First-principles data

| Compound | Space group | Theory | Result | observed |
|---|---|---|---|---|
| CuO | P6$_4$22 | DFT-r2SCAN | density 6.77 g/cm³; cohesive energy 4.04 eV/atom | CuO (C2/c): density = 6.4 g/cm³ (293 to 298 K), cohesive energy = 741 kJ/mol (heats of formation) |
| CdEu$_2$N$_2$ | I4/mmm | DFT-r2SCAN | density 8.32 g/cm³; energy above competing phases 72 meV/atom; cohesive energy 3.81 eV/atom; states at Fermi level 1.06 per eV per atom | - |
| ReTcTe4 | P-1 | r2SCAN+rVV10 | density 8.51 g/cm³; cohesive energy 4.32 eV/atom | - |
| LaFe3P | P4/nmm | DFT-PBE | density 6.66 g/cm³; cohesive energy 5.00 eV/atom; states at Fermi level 0.36 per eV per atom | - |
| Re$_6$VB$_3$ | P6$_3$mc | DFT-r2SCAN | density 16.99 g/cm³; energy above competing phases 11 meV/atom; cohesive energy 7.20 eV/atom; states at Fermi level 0.52 per eV per atom | - |
| MnCoSe$_2$ | P$\bar{4}$m2 | DFT-r2SCAN | density 4.89 g/cm³ | - |
| NaCoO2 | Pna21 | DFT-r2SCAN | density 3.59 g/cm³; energy above competing phases 152 meV/atom; cohesive energy 4.30 eV/atom | - |
| LaAuTe | F-43m | DFT-PBE | density 7.53 g/cm³; energy above competing phases 179 meV/atom; cohesive energy 4.25 eV/atom | - |
| Ce4Co3Ir7B4 | R-3m | DFT-r2SCAN | density 13.62 g/cm³; energy above competing phases 36 meV/atom; cohesive energy 6.47 eV/atom; states at Fermi level 0.68 per eV per atom | - |
| PbBi2S4 | R-3m | DFT-r2SCAN | density 6.61 g/cm³; energy above competing phases 23 meV/atom; cohesive energy 3.22 eV/atom | PbBi2S4 (galenobismutite, Pnma): density = 7.04 g/cm³ |
| MoI3 | R-3 | r2SCAN+U+rVV10 | density 5.40 g/cm³ | - |
| CrTiGe | I4/mmm | DFT-r2SCAN | density 6.27 g/cm³; cohesive energy 4.46 eV/atom; states at Fermi level 0.51 per eV per atom | - |